Relaxed structures from a DFT study of CH3OH adsorbed on Mo(110) precovered with 2.9 (CH3)3CN per nm²

They can include metastable forms and reference structures, such as a clean host or a free molecule. Learned potentials proposed many of the starting structures, and made any amorphous part.

A slab (C21H49Mo100N5O), relaxed in rev-vdW-DF2 with the first 50 atoms held:
176
Lattice="13.6343 0 0 -4.5448 12.8545 0 0 0 25" pbc="T T F"
Mo 0 0 6
Mo 2.727 0 6
Mo 5.454 0 6
Mo 8.181 0 6
Mo 10.907 0 6
Mo -0.909 2.571 6
Mo 1.818 2.571 6
Mo 4.545 2.571 6
Mo 7.272 2.571 6
Mo 9.998 2.571 6
Mo -1.818 5.142 6
Mo 0.909 5.142 6
Mo 3.636 5.142 6
Mo 6.363 5.142 6
Mo 9.089 5.142 6
Mo -2.727 7.713 6
Mo 0 7.713 6
Mo 2.727 7.713 6
Mo 5.454 7.713 6
Mo 8.181 7.713 6
Mo -3.636 10.284 6
Mo -0.909 10.284 6
Mo 1.818 10.284 6
Mo 4.545 10.284 6
Mo 7.272 10.284 6
Mo 0.909 1.286 8.226
Mo 3.636 1.286 8.226
Mo 6.363 1.286 8.226
Mo 9.089 1.286 8.226
Mo 11.816 1.286 8.226
Mo 0 3.856 8.226
Mo 2.727 3.856 8.226
Mo 5.454 3.856 8.226
Mo 8.181 3.856 8.226
Mo 10.907 3.856 8.226
Mo -0.909 6.427 8.226
Mo 1.818 6.427 8.226
Mo 4.545 6.427 8.226
Mo 7.272 6.427 8.226
Mo 9.999 6.427 8.226
Mo -1.818 8.998 8.226
Mo 0.909 8.998 8.226
Mo 3.636 8.998 8.226
Mo 6.363 8.998 8.226
Mo 9.089 8.998 8.226
Mo -2.727 11.569 8.226
Mo 0 11.569 8.226
Mo 2.727 11.569 8.226
Mo 5.454 11.569 8.226
Mo 8.181 11.569 8.226
Mo 10.009 2.545 10.446
Mo -0.902 2.59 10.438
Mo 6.37 5.152 10.447
Mo 0.02 7.705 10.395
Mo 7.26 10.302 10.437
Mo -1.82 12.835 10.418
Mo -0.002 0.008 10.467
Mo 10.912 0 10.483
Mo 1.823 2.572 10.451
Mo 4.537 2.572 10.473
Mo 7.268 2.58 10.459
Mo 3.638 5.134 10.453
Mo 9.106 5.123 10.458
Mo 11.811 5.135 10.465
Mo 0.907 5.156 10.454
Mo -2.71 7.701 10.452
Mo 2.73 7.693 10.472
Mo 5.458 7.71 10.476
Mo 8.18 7.718 10.454
Mo -0.907 10.279 10.461
Mo 1.824 10.287 10.479
Mo 4.544 10.277 10.456
Mo 9.99 10.288 10.45
Mo 3.656 12.85 10.452
Mo 0.914 12.85 10.484
Mo 0.907 1.317 12.531
Mo 6.438 1.218 12.587
Mo 3.65 1.296 12.643
Mo 9.068 1.296 12.623
Mo 0.061 3.81 12.596
Mo 8.169 3.844 12.576
Mo 2.697 3.905 12.635
Mo 10.942 3.866 12.65
Mo -0.87 6.441 12.623
Mo 1.844 6.442 12.601
Mo 7.33 6.363 12.619
Mo 9.991 6.447 12.649
Mo -1.818 8.983 12.552
Mo 0.89 8.966 12.631
Mo 3.658 9.018 12.582
Mo 9.107 8.958 12.55
Mo 8.24 11.502 12.592
Mo -2.696 11.55 12.63
Mo 11.817 1.307 12.681
Mo 5.442 3.835 12.667
Mo 4.591 6.449 12.68
Mo 6.355 8.989 12.652
Mo 2.691 11.532 12.7
Mo -0.066 11.608 12.653
Mo 5.464 11.565 12.68
N 3.999 2.914 13.949
N 11.394 5.518 13.935
N 10.44 0.355 13.962
N 6.074 7.349 13.966
N 1.228 10.574 13.956
O -3.979 11.711 14.641
H -4.107 12.685 14.785
H 3.36 0.718 15.43
C 3.936 2.823 15.437
H -0.647 3.893 15.361
C 11.54 5.532 15.422
C 6.226 7.422 15.45
H 8.328 7.983 15.402
H 0.884 8.243 15.406
H 7.208 9.366 15.371
H -0.983 9.904 15.431
C 1.134 10.413 15.442
C 10.401 0.4 15.457
H 8.232 0.563 15.489
H 1.984 1.854 15.505
H 9.065 2.127 15.532
H 11.685 2.163 15.51
H 0.087 5.516 15.46
H 7.462 5.638 15.529
H -1.314 7.567 15.485
H 2.571 8.784 15.499
H 5.704 1.582 15.572
H 3.869 5.005 15.617
H 10.058 9.952 15.613
H 5.106 11.211 15.592
H -0.654 11.645 15.593
H 6.061 3.316 15.661
H 10.337 3.735 15.652
H 2.288 4.215 15.699
H 10.552 7.459 15.665
H 4.701 8.944 15.664
H 6.866 11.36 15.727
H 12.54 0.645 15.835
C -0.753 4.896 15.816
H 9.423 5.246 15.807
H 5.739 5.336 15.797
H 4.091 7.274 15.82
C 7.379 8.37 15.808
C 1.554 8.999 15.85
H 3.086 11.275 15.807
H 1.748 12.453 15.846
C 9.103 1.09 15.899
C 3.011 1.671 15.862
C -2.129 6.978 15.937
C -0.311 10.643 15.895
C -3.785 10.991 15.895
C 11.597 1.187 16.008
C 5.345 2.544 15.976
C 3.344 4.122 16.003
C 10.377 4.758 16.049
C 6.553 6.037 16.006
C 5.914 11.831 16.012
C 4.929 7.944 16.067
C 2.045 11.431 16.123
H -2.929 11.418 16.434
H 8.934 11.051 16.499
H -0.672 4.788 16.91
H 7.47 8.471 16.903
H 1.528 8.887 16.947
H 9.024 1.105 16.999
H 2.997 1.577 16.961
H -2.018 6.999 17.033
H -0.385 10.556 16.992
H 11.489 1.351 17.092
H 5.347 2.483 17.077
H 3.393 4.126 17.104
H 10.483 4.708 17.145
H 6.711 6.08 17.096
H 5.829 11.828 17.111
H 5.01 8.018 17.163
H 1.995 11.335 17.22

A slab (C21H49Mo100N5O), relaxed in rev-vdW-DF2 with the first 50 atoms held:
176
Lattice="13.6343 0 0 -4.5448 12.8545 0 0 0 25" pbc="T T F"
Mo 0 0 6
Mo 2.727 0 6
Mo 5.454 0 6
Mo 8.181 0 6
Mo 10.907 0 6
Mo -0.909 2.571 6
Mo 1.818 2.571 6
Mo 4.545 2.571 6
Mo 7.272 2.571 6
Mo 9.998 2.571 6
Mo -1.818 5.142 6
Mo 0.909 5.142 6
Mo 3.636 5.142 6
Mo 6.363 5.142 6
Mo 9.089 5.142 6
Mo -2.727 7.713 6
Mo 0 7.713 6
Mo 2.727 7.713 6
Mo 5.454 7.713 6
Mo 8.181 7.713 6
Mo -3.636 10.284 6
Mo -0.909 10.284 6
Mo 1.818 10.284 6
Mo 4.545 10.284 6
Mo 7.272 10.284 6
Mo 0.909 1.286 8.226
Mo 3.636 1.286 8.226
Mo 6.363 1.286 8.226
Mo 9.089 1.286 8.226
Mo 11.816 1.286 8.226
Mo 0 3.856 8.226
Mo 2.727 3.856 8.226
Mo 5.454 3.856 8.226
Mo 8.181 3.856 8.226
Mo 10.907 3.856 8.226
Mo -0.909 6.427 8.226
Mo 1.818 6.427 8.226
Mo 4.545 6.427 8.226
Mo 7.272 6.427 8.226
Mo 9.999 6.427 8.226
Mo -1.818 8.998 8.226
Mo 0.909 8.998 8.226
Mo 3.636 8.998 8.226
Mo 6.363 8.998 8.226
Mo 9.089 8.998 8.226
Mo -2.727 11.569 8.226
Mo 0 11.569 8.226
Mo 2.727 11.569 8.226
Mo 5.454 11.569 8.226
Mo 8.181 11.569 8.226
Mo 10.002 2.564 10.445
Mo 3.656 5.147 10.423
Mo 9.121 5.148 10.439
Mo 0.017 7.695 10.401
Mo 5.443 7.688 10.421
Mo -4.538 12.848 10.387
Mo 0.915 12.834 10.443
Mo 2.723 0.001 10.452
Mo 8.187 0.006 10.455
Mo 1.82 2.589 10.469
Mo 4.548 2.562 10.489
Mo 7.278 2.574 10.467
Mo 12.723 2.569 10.483
Mo -1.815 5.136 10.484
Mo 0.919 5.139 10.481
Mo 6.367 5.144 10.466
Mo -2.713 7.715 10.465
Mo 2.734 7.703 10.465
Mo 8.166 7.718 10.456
Mo -3.638 10.287 10.463
Mo -0.897 10.269 10.456
Mo 1.82 10.289 10.471
Mo 4.547 10.285 10.485
Mo 7.262 10.285 10.46
Mo 6.366 12.853 10.467
Mo 0.889 1.214 12.616
Mo 3.692 1.221 12.601
Mo 9.168 1.239 12.603
Mo 11.827 1.304 12.575
Mo 8.21 3.849 12.608
Mo 5.416 3.879 12.646
Mo -0.878 6.426 12.648
Mo 1.823 6.42 12.567
Mo 7.286 6.462 12.555
Mo 9.968 6.453 12.629
Mo -1.796 9.001 12.562
Mo 0.903 8.975 12.626
Mo 3.726 8.96 12.571
Mo 6.381 9.037 12.645
Mo 9.16 8.957 12.605
Mo -2.737 11.565 12.587
Mo -0.009 11.598 12.628
Mo 8.216 11.584 12.63
Mo 6.398 1.301 12.661
Mo 0.061 3.811 12.685
Mo 2.76 3.834 12.654
Mo 10.933 3.882 12.697
Mo 4.57 6.398 12.668
Mo 2.732 11.565 12.687
Mo 5.437 11.591 12.677
N 1.462 2.745 13.93
N 6.82 2.935 13.928
N 1.291 10.57 13.933
N 11.322 5.566 13.959
N 6.881 10.615 13.951
H 5.118 7.691 14.765
H 3.47 1.385 15.048
O 4.954 6.735 14.986
H 9.128 2.342 15.207
H 8.16 4.839 15.259
H 8.914 9.468 15.309
H 2.006 0.401 15.359
C 1.657 2.556 15.401
C 7.043 2.966 15.405
H 3.265 4.008 15.414
C 11.375 5.699 15.45
H -0.535 7.028 15.449
H 1.439 8.274 15.441
C 1.257 10.449 15.421
C 7.054 10.589 15.435
H 7.982 1.006 15.485
H -0.121 5.303 15.519
H 10.779 7.797 15.515
H 7.467 8.443 15.543
H 2.99 9.151 15.453
H -0.743 9.572 15.485
H 8.72 11.996 15.451
C 2.535 1.324 15.645
H -0.235 1.508 15.627
H 11.439 3.524 15.629
H 6.449 5.047 15.632
H 9.41 6.66 15.555
H -0.725 11.347 15.599
H 7.112 12.759 15.617
H 3.022 11.682 15.681
H 1.483 12.571 15.74
H 5.486 1.496 15.795
C 8.218 2.045 15.759
C 7.323 4.413 15.835
C 1.959 9.158 15.846
C 7.937 9.399 15.827
H 5.153 9.576 15.755
H 4.955 3.18 15.933
H 1.692 4.683 15.87
C -0.833 6.057 15.88
H 3.085 6.643 15.943
C 10.44 6.826 15.909
C -0.198 10.43 15.911
H 5.065 11.347 15.851
C 7.721 11.887 15.908
H -0.306 3.238 16.031
C 2.338 3.801 15.973
H 9.862 4.239 15.99
C 1.982 11.642 16.039
C 0.312 2.337 16.097
C 5.786 2.495 16.135
C 10.939 4.382 16.101
C 5.685 10.474 16.107
C 4.156 6.597 16.181
H 4.395 5.621 16.619
H 2.834 1.252 16.704
H 8.445 2.079 16.838
H 7.567 4.465 16.909
H 4.421 7.39 16.896
H 2 9.076 16.945
H 8.133 9.391 16.912
H 2.584 3.665 17.039
H -0.76 6.123 16.979
H 10.424 6.879 17.011
H -0.23 10.361 17.011
H 7.838 11.887 17.004
H 1.989 11.58 17.14
H 0.466 2.103 17.163
H 5.96 2.46 17.223
H 11.175 4.38 17.178
H 5.79 10.422 17.203

A slab (C21H49Mo100N5O), relaxed in rev-vdW-DF2 with the first 50 atoms held:
176
Lattice="13.6343 0 0 -4.5448 12.8545 0 0 0 25" pbc="T T F"
Mo 0 0 6
Mo 2.727 0 6
Mo 5.454 0 6
Mo 8.181 0 6
Mo 10.907 0 6
Mo -0.909 2.571 6
Mo 1.818 2.571 6
Mo 4.545 2.571 6
Mo 7.272 2.571 6
Mo 9.998 2.571 6
Mo -1.818 5.142 6
Mo 0.909 5.142 6
Mo 3.636 5.142 6
Mo 6.363 5.142 6
Mo 9.089 5.142 6
Mo -2.727 7.713 6
Mo 0 7.713 6
Mo 2.727 7.713 6
Mo 5.454 7.713 6
Mo 8.181 7.713 6
Mo -3.636 10.284 6
Mo -0.909 10.284 6
Mo 1.818 10.284 6
Mo 4.545 10.284 6
Mo 7.272 10.284 6
Mo 0.909 1.286 8.226
Mo 3.636 1.286 8.226
Mo 6.363 1.286 8.226
Mo 9.089 1.286 8.226
Mo 11.816 1.286 8.226
Mo 0 3.856 8.226
Mo 2.727 3.856 8.226
Mo 5.454 3.856 8.226
Mo 8.181 3.856 8.226
Mo 10.907 3.856 8.226
Mo -0.909 6.427 8.226
Mo 1.818 6.427 8.226
Mo 4.545 6.427 8.226
Mo 7.272 6.427 8.226
Mo 9.999 6.427 8.226
Mo -1.818 8.998 8.226
Mo 0.909 8.998 8.226
Mo 3.636 8.998 8.226
Mo 6.363 8.998 8.226
Mo 9.089 8.998 8.226
Mo -2.727 11.569 8.226
Mo 0 11.569 8.226
Mo 2.727 11.569 8.226
Mo 5.454 11.569 8.226
Mo 8.181 11.569 8.226
Mo 10.001 2.565 10.445
Mo 3.655 5.147 10.424
Mo 9.12 5.148 10.439
Mo 0.016 7.694 10.402
Mo 5.442 7.687 10.421
Mo -4.538 12.847 10.386
Mo 0.914 12.833 10.443
Mo 2.722 0 10.452
Mo 8.186 0.006 10.454
Mo 1.819 2.589 10.468
Mo 4.547 2.562 10.488
Mo 7.277 2.573 10.466
Mo 12.722 2.569 10.483
Mo -1.817 5.136 10.485
Mo 0.918 5.139 10.481
Mo 6.367 5.143 10.466
Mo -2.713 7.715 10.464
Mo 2.733 7.703 10.465
Mo 8.165 7.718 10.455
Mo -0.897 10.268 10.457
Mo 1.819 10.289 10.472
Mo 4.546 10.284 10.485
Mo 7.261 10.285 10.459
Mo 9.995 10.287 10.463
Mo 6.365 12.853 10.467
Mo 0.888 1.212 12.615
Mo 3.689 1.221 12.6
Mo 9.166 1.238 12.603
Mo 11.826 1.304 12.575
Mo 8.208 3.848 12.61
Mo 5.414 3.878 12.646
Mo -0.88 6.425 12.65
Mo 1.821 6.418 12.567
Mo 7.284 6.46 12.555
Mo 9.966 6.452 12.627
Mo -1.796 9 12.561
Mo 0.902 8.974 12.627
Mo 3.725 8.959 12.57
Mo 6.381 9.037 12.645
Mo 9.159 8.958 12.604
Mo -2.737 11.564 12.587
Mo -0.01 11.599 12.63
Mo 8.215 11.584 12.629
Mo 6.396 1.299 12.657
Mo 0.059 3.811 12.683
Mo 2.759 3.832 12.656
Mo 10.931 3.882 12.698
Mo 4.569 6.398 12.669
Mo 2.731 11.564 12.688
Mo 5.436 11.59 12.677
N 1.455 2.744 13.929
N 6.817 2.932 13.926
N 1.292 10.57 13.934
N 11.316 5.57 13.961
N 6.88 10.616 13.951
H 5.115 7.686 14.771
O 4.943 6.729 14.986
H 3.425 1.354 15.082
H 9.119 2.358 15.221
H 8.11 4.836 15.303
H 8.927 9.489 15.299
H 1.943 0.4 15.379
C 1.629 2.56 15.403
C 7.023 2.944 15.406
H 3.256 3.989 15.428
H 1.397 8.265 15.425
C 1.261 10.445 15.422
C 7.057 10.591 15.434
H 8.707 12.015 15.449
H 7.994 0.999 15.464
C 11.352 5.712 15.451
H 9.382 6.665 15.524
H -0.569 7.052 15.462
H 10.748 7.809 15.5
H 7.491 8.449 15.541
H 2.966 9.11 15.45
H -0.76 9.617 15.495
H -0.28 1.539 15.616
H 11.407 3.536 15.643
H -0.14 5.332 15.551
H -0.697 11.391 15.607
H 7.092 12.761 15.616
C 2.483 1.315 15.667
H 5.471 1.454 15.724
H 6.393 5.01 15.655
H 3.054 11.639 15.665
C 8.21 2.037 15.758
C 1.933 9.136 15.839
C 7.953 9.409 15.822
H 5.162 9.564 15.75
H 1.535 12.559 15.771
H 4.931 3.127 15.931
C 7.273 4.388 15.861
H 1.687 4.688 15.857
C -0.864 6.082 15.897
H 3.067 6.638 15.929
C 10.406 6.838 15.893
C -0.192 10.461 15.917
H 5.066 11.332 15.866
C 7.71 11.896 15.907
H -0.333 3.276 15.986
C 2.32 3.798 15.976
H 9.831 4.261 15.989
C 2.02 11.615 16.043
C 0.271 2.369 16.08
C 5.764 2.438 16.11
C 10.909 4.4 16.107
C 5.69 10.46 16.11
C 4.137 6.591 16.176
H 4.372 5.614 16.614
H 2.764 1.245 16.731
H 8.424 2.057 16.84
H 7.502 4.427 16.939
H 4.397 7.383 16.893
H 1.967 9.044 16.937
H 8.154 9.403 16.906
H 2.55 3.667 17.046
H -0.806 6.157 16.995
H 10.374 6.895 16.994
H -0.221 10.395 17.017
H 7.828 11.896 17.003
H 2.048 11.534 17.142
H 0.403 2.153 17.153
H 5.931 2.359 17.197
H 11.137 4.403 17.186
H 5.8 10.398 17.205

A slab (C21H49Mo100N5O), relaxed in rev-vdW-DF2 with the first 50 atoms held:
176
Lattice="13.6343 0 0 -4.5448 12.8545 0 0 0 25" pbc="T T F"
Mo 0 0 6
Mo 2.727 0 6
Mo 5.454 0 6
Mo 8.181 0 6
Mo 10.907 0 6
Mo -0.909 2.571 6
Mo 1.818 2.571 6
Mo 4.545 2.571 6
Mo 7.272 2.571 6
Mo 9.998 2.571 6
Mo -1.818 5.142 6
Mo 0.909 5.142 6
Mo 3.636 5.142 6
Mo 6.363 5.142 6
Mo 9.089 5.142 6
Mo -2.727 7.713 6
Mo 0 7.713 6
Mo 2.727 7.713 6
Mo 5.454 7.713 6
Mo 8.181 7.713 6
Mo -3.636 10.284 6
Mo -0.909 10.284 6
Mo 1.818 10.284 6
Mo 4.545 10.284 6
Mo 7.272 10.284 6
Mo 0.909 1.286 8.226
Mo 3.636 1.286 8.226
Mo 6.363 1.286 8.226
Mo 9.089 1.286 8.226
Mo 11.816 1.286 8.226
Mo 0 3.856 8.226
Mo 2.727 3.856 8.226
Mo 5.454 3.856 8.226
Mo 8.181 3.856 8.226
Mo 10.907 3.856 8.226
Mo -0.909 6.427 8.226
Mo 1.818 6.427 8.226
Mo 4.545 6.427 8.226
Mo 7.272 6.427 8.226
Mo 9.999 6.427 8.226
Mo -1.818 8.998 8.226
Mo 0.909 8.998 8.226
Mo 3.636 8.998 8.226
Mo 6.363 8.998 8.226
Mo 9.089 8.998 8.226
Mo -2.727 11.569 8.226
Mo 0 11.569 8.226
Mo 2.727 11.569 8.226
Mo 5.454 11.569 8.226
Mo 8.181 11.569 8.226
Mo 2.716 0.014 10.401
Mo 10.928 0.018 10.43
Mo 7.243 2.564 10.444
Mo 12.703 2.562 10.432
Mo 6.363 5.144 10.44
Mo -2.734 7.739 10.442
Mo 2.729 7.715 10.381
Mo 8.176 7.701 10.444
Mo -0.002 0.004 10.467
Mo 5.441 0.002 10.465
Mo 1.816 2.579 10.47
Mo 4.545 2.576 10.481
Mo 9.999 2.567 10.466
Mo -1.821 5.149 10.488
Mo 0.907 5.124 10.468
Mo 3.64 5.146 10.483
Mo 9.089 5.138 10.469
Mo 0.004 7.714 10.456
Mo 5.45 7.71 10.464
Mo -3.637 10.285 10.477
Mo -0.92 10.3 10.463
Mo 1.823 10.28 10.465
Mo 4.55 10.295 10.462
Mo 7.268 10.279 10.481
Mo 3.643 12.85 10.457
Mo 0.942 1.307 12.536
Mo 3.626 1.286 12.649
Mo 6.411 1.262 12.631
Mo 9.098 1.27 12.556
Mo 8.165 3.871 12.616
Mo 4.533 6.423 12.584
Mo -0.973 6.492 12.592
Mo 1.853 6.489 12.615
Mo 7.197 6.454 12.595
Mo 6.43 8.949 12.615
Mo -1.809 8.992 12.642
Mo 0.903 9.005 12.572
Mo 3.592 8.97 12.62
Mo 5.436 11.533 12.639
Mo -2.723 11.603 12.65
Mo -0.011 11.566 12.566
Mo 8.079 11.603 12.578
Mo 11.778 1.323 12.677
Mo 5.436 3.841 12.687
Mo 10.959 3.815 12.669
Mo -0.025 3.882 12.661
Mo 2.675 3.899 12.687
Mo 9.971 6.407 12.666
Mo 9.092 8.983 12.673
Mo 2.693 11.58 12.656
N 9.564 4.782 13.946
N 1.283 4.965 13.938
N -3.177 9.993 13.939
N 4.069 10.537 13.924
N 5.053 2.177 13.951
H 13.412 0.485 14.733
O 12.432 0.558 14.878
H -0.802 6.241 14.987
H 8.164 2.871 15.204
H 7.301 5.501 15.228
H 0.603 7.324 15.272
H 6.106 9.388 15.255
H 3.16 0.903 15.433
C 4.968 2.114 15.443
H 2.876 2.654 15.436
C 9.338 4.713 15.421
C 1.071 5.197 15.401
H 4.707 8.284 15.415
C -3.195 10.054 15.434
C 4.186 10.411 15.407
H -0.467 3.677 15.454
H 8.404 10.838 15.529
H 5.778 11.87 15.528
H 6.875 1.064 15.626
H 9.868 2.623 15.578
H 4.955 4.29 15.566
C 0.123 6.385 15.588
H 2.867 6.405 15.623
H 8.539 6.723 15.617
H 10.785 7.929 15.589
H -1.36 8.907 15.638
H 8.503 9.065 15.615
H 2.384 9.208 15.625
H -1.482 11.389 15.583
H -3.05 12.23 15.551
H 0.907 12.851 15.578
H 4.148 12.57 15.709
C 3.516 1.861 15.845
C 9.002 3.264 15.802
C 8.219 5.688 15.815
C 5.125 9.246 15.752
H 2.104 10.959 15.754
H 6.523 3.554 15.922
H 11.424 4.41 15.9
H 10.92 6.114 15.939
C 8.992 9.999 15.937
C -2.526 11.338 15.933
C 5.831 0.957 15.96
H 1.12 3.086 15.976
C 0.44 3.945 16.021
C -2.41 8.858 15.974
C 2.802 10.15 16.015
C 4.78 11.707 15.968
C 5.446 3.434 16.053
H 3.089 4.693 16.055
C 2.39 5.534 16.102
C 10.61 5.091 16.176
C 12.137 0.91 16.251
H 11.049 0.994 16.332
H 12.602 1.868 16.518
H -0.196 6.484 16.639
H 5.305 9.192 16.838
H 12.494 0.112 16.92
H 3.404 1.838 16.943
H 8.752 3.179 16.872
H 7.967 5.598 16.884
H 8.96 10.047 17.039
H -2.53 11.372 17.035
H 5.818 0.931 17.063
H 5.225 3.467 17.133
H 0.166 4.123 17.074
H -2.428 8.838 17.076
H 2.871 10.081 17.113
H 4.881 11.651 17.064
H 2.206 5.771 17.163
H 10.444 5.02 17.264
